{"compound": "Ge₂Sn₃", "space_group": "R3m, No. 160", "system": "+3% biaxial strain in the (0001) plane", "method": "hybrid DFT (HSE06)", "strain energy per atom [meV/atom]": 18.63, "average of the two in-plane principal stresses (tension taken as positive) [GPa]": 3.106}
{"compound": "Mg2Hg2Te3Se", "space_group": "Fmm2", "method": "DFT (r2SCAN)", "effective mass of electrons [m_e]": 0.10}